Simulation summary

crystal & symmetry & system & functional & remark & result & measured \\
\hline
zinc-blende GaAs & F-43m & - & Boltzmann equation in r2SCAN+rVV10 & - & share of the lattice thermal conductivity that is tunnelling between modes at 300 K by the Boltzmann equation in r2SCAN 0.00 %; ratio of the best direction's lattice thermal conductivity to the worst's at 300 K by the Boltzmann equation in r2SCAN 1.00; lattice thermal conductivity in its worst direction at 300 K by the Boltzmann equation in r2SCAN 45.97 W/(m K); mean width of the phonons, as a share of their frequency, at 300 K by the Boltzmann equation in r2SCAN 0.50 %; mean lattice thermal conductivity in r2SCAN with dispersion forces at 300 K 45.97 W/(m K) & thermal conductivity = 0.46 W/(cm K) (high resistivity) \\
Ti(NO3)4 & No. 14 & - & the Bethe-Salpeter equation for an X-ray absorption spectrum (on r2SCAN's bands) & at one of N's 4 sites & cross-section at the first peak of the N K edge by the Bethe-Salpeter equation 7.17 Mb & - \\
Al2BiAs & No. 122 & pair: As Bi & a learned potential & - & cost of the cheapest exchange of two atoms by a learned potential, in cells that it relaxed and DFT didn't 0.20 eV; height of the lowest other order in the smallest cells, or in any if it lies clearly below the crystal, by a learned potential, in cells that it relaxed and DFT didn't 9 meV per atom & - \\
TaNi6In & No. 123 & - & r2SCAN+rVV10 & - & volume 12.1 Å³ per atom & - \\
YbMgGe & No. 62 & - & r²SCAN & - & density 6.70 g/cm³; energy above competing phases 10 meV/atom; cohesive energy 3.20 eV/atom; states at Fermi level 0.69 per eV per atom & - \\
BaMg2Bi2 & P-3m1 & - & HSE06 & - & highest vibration at Γ, without the longitudinal shift, in HSE06 229 cm⁻¹; scattering efficiency of the strongest Raman line above 50 cm⁻¹ in HSE06 1840.4 10⁻⁹ per cm and steradian; scattering efficiency of all the Raman lines above 50 cm⁻¹, longitudinal ones aside, in HSE06 4568.8 10⁻⁹ per cm and steradian; share of the strongest Raman line in the spectrum's area, in HSE06 40 % & - \\
CdBeTe2 & No. 33 & - & r2SCAN+rVV10 & - & shear modulus 24 GPa; Young's modulus 62 GPa & - \\
Y2SiSe & No. 141 & temperature: 300, grain: 20, mass of: Si, mass: 79.0 & Boltzmann equation in r2SCAN, with Si's mass set to 79 & without scattering by electrons; metallic, and in good metals electrons carry most of the heat; the lattice part leaves out scattering by electrons, so may be too high & lattice thermal conductivity along b at 300 K by the Boltzmann equation in r2SCAN, with one element's mass changed 26.95 W/(m K); lattice thermal conductivity along c at 300 K by the Boltzmann equation in r2SCAN, with one element's mass changed 17.04 W/(m K); mean lattice thermal conductivity in grains of 20 nm at 300 K by the Boltzmann equation in r2SCAN, with one element's mass changed 6.99 W/(m K) & - \\
chalcopyrite ZnGeSb2 (101) & - & - & r2SCAN+rVV10 & - & surface energy 0.74 J/m² & - \\
B2 MgTl & No. 221 & - & Ziman's formula (on r2SCAN's electron-phonon coupling, with PBEsol's spin-orbit correction) & - & rise of the phonon-limited resistivity with temperature at 300 K in r2SCAN, with any correction for spin-orbit coupling 0.339 % per K & - \\
GaAl2N3 & No. 8 & - & DD-r2SCANH with spin-orbit coupling & - & excess of the least direct gap over the band gap by DD-r2SCANH 0.00 eV & - \\
Rb4RuO5 & No. 5 & - & r²SCAN & - & volume 20.4 Å³ per atom & - \\
Bi2SiO5 & No. 15 & - & HSE06 & - & volume 14.0 Å³ per atom & - \\
CaYAlO4 & No. 107 & - & DD-RSH-CAM with spin-orbit coupling & - & theoretical band gap 6.59 eV & - \\
TiVGaC & P-3m1 & - & r²SCAN & - & phonon-limited resistivity at 300 K along the best direction in r2SCAN, with any correction for spin-orbit coupling 30.28 μΩ cm & - \\
MnPd4Au4 & No. 139 & - & r²SCAN & - & energy of formation -0.24 eV per atom & - \\